Simulation summary

CuOsO3 (11-20) (R-3c); r2SCAN; workfunction 5.38 eV
Mn8Ge (301) (I4/mmm); r2SCAN; workfunction 4.40 eV
Ti3N2 (R-3c), (11-26) surface; r2SCAN; workfunction 3.20 eV
L12 FeNi3 (Pm-3m), (221) surface; r2SCAN; workfunction 4.55 eV
KNbSe2 (10-1) (P21/m); r2SCAN+rVV10; workfunction 3.20 eV
NiPd2Ag (103) (P4/mmm); r2SCAN; workfunction 4.57 eV
TaOsC (P4/nmm), (001) surface; r2SCAN; workfunction 2.93 eV
Cu2Sb-type MnAlGe (P4/nmm), (111) surface; r2SCAN; workfunction 4.45 eV
BaPd6TiSe2S6 (02-21) (R-3); r2SCAN; workfunction 4.44 eV
Ta3W (P4/mmm), (110) surface; r2SCAN; workfunction 4.84 eV
Cu3MnGa2Se6 (010) (Fdd2); r2SCAN; workfunction 5.50 eV
Ti3P-type Ta3Si (101); r2SCAN; workfunction 4.30 eV
VRh (111) (I41/amd); r2SCAN; workfunction 4.26 eV
Mn2CoGe (100) (I-4m2); r2SCAN; workfunction 4.40 eV
Cr3ZnN (111) (P-4m2); r2SCAN; workfunction 4.85 eV
TaPtCu (110) (Pnma); r2SCAN; workfunction 4.29 eV
VPdAu (110) (Imm2); LDA; workfunction 5.34 eV
ordered WGe0.5Si1.5 (111) (Pmma); r2SCAN; workfunction 5.09 eV
Fe7Co3Al10 (112) (P4/mmm); r2SCAN; workfunction 4.57 eV
V8GaC4 (C2/m), (20-3) surface; r2SCAN; workfunction 4.13 eV
V2(CN2)N2 (20-1) (C2/m); r2SCAN; workfunction 4.86 eV
Mn3Co2 (01-15) (R-3m); r2SCAN; workfunction 4.38 eV
Ta2Nb6Ge (01-12) (R-3); r2SCAN; workfunction 3.84 eV
La2SbTe2 (310) (Ibam); r2SCAN+rVV10; workfunction 3.88 eV